{"compound": "MoO3", "system": "atomically thin sheet", "method": "GGA-PBEsol", "hole effective mass (harmonic mean over directions) [m₀]": 1.194}
{"compound": "Fe6CoMnNi2", "space_group": "P4mm", "method": "MACE-MPA-0 (machine-learned potential)", "mean atomic volume [Å3/atom]": 11.5}
{"compound": "LuLa4Sc3Si4", "space_group": "C2/m", "system": "+1% uniaxial strain along [001], other dimensions held", "method": "GGA-PBEsol", "calculated E_gap [eV]": 0.00}
{"compound": "LuSiGeNbO8", "space_group": "I-4m2", "method": "GGA-PBEsol", "electron effective mass [m₀]": 2.26}